Calculated properties

PBEsol run on AuGaTe2 (11-20) surface [R3m], 4.4 Å thick film finished: E_vac − E_CBM = 3.9 eV
HSE06 run on vanadium tetrafluoride, O_F (1-fold site) in a sheet, doped with 12.5% oxygen finished: E_vac − E_CBM = 7.0 eV